Crystal	Symmetry	Case	Theory	Remark	Result
Si	Fd-3m, #227	one-dimensional strain normal to (100), laterally clamped	DFT-r2SCAN	-	bond length d of the most stretched Si–Si pair at a tensile strain of 15% 2.479 Å; bond length d of the most stretched Si–Si pair at a tensile strain of 18% 2.505 Å; bond length d of the most stretched Si–Si pair at a tensile strain of 21% 2.531 Å; bond length d of the most stretched Si–Si pair at a tensile strain of 24% 2.558 Å; bond length d of the most stretched Si–Si pair at a tensile strain of 27% 2.585 Å; bond length d of the most stretched Si–Si pair at a tensile strain of 30% 2.612 Å
amorphous Hf2Si2O5N2	-	reaction Si-N + H2O → Si-OH + H-N of one molecule with one Si-N bond, at one 1.69 Å bond picked for a low transition state, with the attacked Si bonded to 3 O and 1 N, and the leaving N to 1 Si and 3 Hf at angles of 95°, 97° and 138° to the bond	r2SCAN+rVV10	a learned potential made the glass; other bonds change too; the attacked bond doesn't fully break	ΔE_ZPE at the TS (vs. free gas + empty glass) -0.01 eV; ZPE correction to the reaction energy (from the gas-phase molecule and pristine glass) 0.11 eV
non-crystalline In–Ga–Zn oxide with [In]:[Ga]:[Zn] = 4:2:3	-	O atom (bonded to 2 In and 2 Zn; 3.63 Å from the defect) at interstitial H (charge -1; as a hydroxyl; nearest metals In at 2.6 Å, In at 2.8 Å, Zn at 2.8 Å, In at 2.9 Å and Zn at 3.0 Å)	LAK on r2SCAN geometries	such values missed their lab check; a learned potential made the glass; it may ionize in a larger cell; metals trap two of the electrons, and in HSE06 such forms are almost never as stable as charge +1; the sign means little, as η is near 1	electric quadrupole coupling constant C_Q of the O-17 nucleus 2.35 MHz
amorphous SiO2 with 4.1 OH per nm², carrying the product of O-H* + RuCpEt(CO)2 → O-Ru(C5H5)(CO)2* + C2H6	-	reaction Ru(C5H5)(CO)2* + H2 → RuH(C5H5)(CO)2* + H* (with that H on an atom that held the fragment, and then RuC7H6O2 leaves to the gas), surface cell area 1.45 nm², p = 10 Pa	transition-state theory on r2SCAN+rVV10	not checked against measurements; one patch of a glass that a learned potential made; the precursor's own reaction is doubtful; the slab has a lower form	Arrhenius activation energy of the surface reaction starting from the adsorbed state at 250 °C 1.15 eV; log10 of the prefactor of the reaction from the adsorbed state in s⁻¹ at 250 °C 12.0; log k (base 10, k in s⁻¹) for the surface reaction from the adsorbed state at 250 °C 0.9; log10 kr (reverse reaction, kr in s⁻¹) at 250 °C -1.4; Arrhenius activation energy of the gaseous product's desorption step, 250 °C 0.80 eV; log10 of the prefactor of desorption of the gaseous product in s⁻¹ at 250 °C 18.5
dissociation of adsorbed CH2CH into adsorbed CH2C and H on the Co/Si-terminated CoSi2(110) surface	-	-	rev-vdW-DF2	this method missed its lab check	transition-state energy relative to the adsorbed reactant 1.28 eV
COH adsorbed on the Ru(0001) surface	-	-	optB88-vdW//rev-vdW-DF2	the same calculation in rev-vdW-DF2 missed its lab check	formation energy relative to CH4(g), H2O(g) and H2(g) 0.88 eV
V_O near the a-HfO2/a-InGaZnO4 interface	-	1.0 Å into the amorphous InGaZnO4 from interface 1, total charge +2, reaction: H in the O vacancy + H on a nearby anion → the vacancy + H2	r2SCAN + transition-state theory with a kT/h prefactor	one path at one site in one model; not checked against measurements	log10 kf (kf in s⁻¹, ZPE-corrected) at 125 °C -11.8; log10 kf (kf in s⁻¹, ZPE-corrected) at 400 °C -1.5; log10(k_rev/s⁻¹) with zero-point energy correction at 125 °C 6.5; log10(k_rev/s⁻¹) with zero-point energy correction at 400 °C 9.4
H2SO4-facilitated splitting of the Si–N linkage of SiF3-NHSiH3 (a molecular model of silicon nitride) by water in aqueous media	-	3 additional explicit water molecules, 1 M preassociated etchant, associative pathway	PBE0-D3(BJ)/SMD//B3LYP-D4	this method missed its lab check; no saddle was found, so a constrained structure stands in for it	ΔG(TS6, Si–N cleavage) vs. separated reactants at 25 °C 18.6 kJ mol⁻¹
CH3F adsorbed on the (110) facet of Al3Ta with Al as the terminating layer	-	-	detailed balance with unit sticking on optB88-vdW//rev-vdW-DF2	the same calculation in rev-vdW-DF2 missed its lab check on binding energies	log10 of the rate constant for desorption in s⁻¹ at 200 °C 11.8; log10 of the rate constant for desorption in s⁻¹ at 300 °C 12.2; log10 of the rate constant for desorption in s⁻¹ at 400 °C 12.4
interstitial Ru in amorphous SiOCN containing 11% H	-	q = +2, midgap Fermi level, mean over the most stable site in each supercell	HSE06 on r2SCAN geometries	not checked against measurements; the glass is a bond-switching model	solution energy relative to a free Ru atom -0.02 eV
bare amorphous HfO2	-	reaction Hf(NMe2)4 → Hf(NMe2)3* + NMe2* (Hf(NMe2)4 = tetrakis(dimethylamido)hafnium), 1.19 nm² cell, gas at 10 Pa	transition-state theory on optB88-vdW//r2SCAN+rVV10	r2SCAN+rVV10 missed its lab check on sticking probabilities; one patch of a glass that a learned potential made; other bonds change too; the adsorbed molecule has a nearly broken bond	Arrhenius activation energy of the surface reaction starting from the adsorbed state at 250 °C 0.33 eV; log k (base 10, k in s⁻¹) for the surface reaction from the adsorbed state at 250 °C 10.2
free-standing (011) slab of monoclinic (P21/c) ZrO2 with 12 cation layers	-	clean surface	r2SCAN+rVV10	not checked against measurements	average bond length in cation layer 1 from the surface (averaged over both surfaces) 2.078 Å; average bond length in cation layer 2 from the surface (averaged over both surfaces) 2.138 Å; average bond length in cation layer 3 from the surface (averaged over both surfaces) 2.141 Å; average bond length in cation layer 4 from the surface (averaged over both surfaces) 2.145 Å; average bond length in cation layer 5 from the surface (averaged over both surfaces) 2.143 Å; average bond length in cation layer 6 from the surface (averaged over both surfaces) 2.143 Å
glassy SiO_x at x = 1.75 (Si40O70 structural model)	-	reaction Si-O + NH3 → Si-NH2 + H-O of one molecule with one Si-O bond, one typical 1.63 Å bond, attacked Si coordination: 3 O + 1 Si, leaving O coordination: 2 Si, angle at leaving O: 144°	r2SCAN+rVV10	the glass is a bond-switching model; other bonds change too	ZPE correction to the reaction energy (from the gas-phase molecule and pristine glass) 0.12 eV
orthorhombic Hf0.5Zr0.5O2(100) on amorphous Al2O3	-	Zr atom (bonded to 7 O at 2.04 to 2.29 Å; 6.4 Å into the orthorhombic Hf0.5Zr0.5O2 from the interface) in a stack	DFT-HSE06	one small model of the interface; the alloy is an ordered stand-in	ground-state IAO charge of Zr 1.61 e
TiSi	Pnma, #62	hydrogen trapped by the silicon vacancy, H coordinated by 3 Ti	DFT-r2SCAN	-	shortest H-Ti interatomic distance 1.86 Å; distance from H to the nearest ideal Si lattice site (vacant) 1.08 Å
CH2CHCH(ads) → CHCHCH(ads) + H(ads) on Si-terminated IrSi(011) (axes b < a < c)	-	-	RPBE//rev-vdW-DF2	not checked against measurements	ΔrE for separately adsorbed species 0.19 eV
fluorine substituting for oxygen in amorphous indium gallium zinc oxide (In:Ga:Zn = 5:1:6)	-	originally fourfold-coordinated O site, 2.02 Å to Zn, 2.14 Å to In, 2.24 Å to Zn, 2.36 Å to In	HSE06 (relaxed in HSE06)	a learned potential made the glass; not checked against measurements; one site in one model	energy of reaction of ½F2 with the oxygen vacancy of charge 0 to give a filled site of charge +1 (Fermi level at the bottom of the conduction band, negative if energetically favourable) -4.38 eV; energy of reaction of ½F2 with the oxygen vacancy of charge +2 to give a filled site of charge +1 (Fermi level at the bottom of the conduction band, negative if energetically favourable) -4.24 eV
GaN (wurtzite)	-	(0001) film, -2% biaxial strain, homogeneous polarization switching via the h-BN-like structure	r2SCAN+rVV10	-	½ΔP on switching, c-axis component 142.6 μC/cm2; mean anion shift relative to the cation sublattice 1.343 Å; path-averaged Z* per anion -2.91 e
SiO2/Si(001) stack compressed biaxially by 1.5%	-	Si atom (bonded to 3 Si at 2.25 to 2.35 Å; 0.0 Å from the defect's centre; 1.4 Å into the Si from the interface) at a Si dangling bond (backed by three Si, a model of the Pb1 centre) (charge +1; 1.4 Å into the Si from the interface) in a stack	DFT-HSE06	one small model of the interface	ground-state IAO charge of Si 0.14 e
Ta on the Cu site at the (101)[010] symmetric tilt grain boundary in θ-CuAl2	-	area per solute atom of 0.92 nm²	RPBE	not checked against measurements; a lower structure of the clean boundary exists	Δ(2γ_int) per solute atom in the Rice-Wang model, solute at its most stable site on either fracture surface (negative = embrittling) -0.12 eV
amorphous hydrogenated silicon carbonitride (a-SiCN:H) containing 21 at.% hydrogen (Si46N32C26H28 model)	-	reaction Si-C + H2O → Si-OH + H-C of one molecule with one Si-C bond, at one 1.92 Å bond picked for a low transition state, with the attacked Si bonded to 1 H, 1 N and 2 C, and the leaving C to 1 H and 3 Si at angles of 97°, 112° and 133° to the bond	transition-state theory on r2SCAN+rVV10	not checked against measurements; the glass is a bond-switching model; other bonds change too; no tunnelling or back reaction	common logarithm of the preexponential factor A in s⁻¹ (T = 25 °C, zero-point contribution included) 12.6; common logarithm of the preexponential factor A in s⁻¹ (T = 400 °C, zero-point contribution included) 12.5; common logarithm of the preexponential factor A in s⁻¹ (T = 900 °C, zero-point contribution included) 12.5
gaseous ZrH2F	-	name: fluorodihydridozirconium	PBE0-D3(BJ)//ωB97X-D3(BJ)	not checked against measurements	vertical ionization energy 7.86 eV; adiabatic IE 7.54 eV; E(neutral) − E(anion) with both at the neutral equilibrium geometry 0.59 eV
gas-phase ion-pair formation e⁻ + GaMe2(NH3) → GaMe2⁻ + NH3⁺ + e⁻	-	-	PBE0-D3(BJ)//ωB97X-D3(BJ)	not checked against measurements	thermochemical threshold at 0 K 9.69 eV
aqueous species Ti(C6H7O7)(OH)(H2O)3²⁺	-	distorted octahedral, singlet, ligand bound by 1 alcohol O and 1 carboxyl O, protonated at carboxyl O ×3; ligand, in any protonation state: citrate	B3LYP-D4/C-PCM with no outer waters	-	oxygen–hydrogen bond length for the most positive hydrogen 0.973 Å; zero-point energy 606.5 kJ mol⁻¹; number of atoms coordinated to Ti 6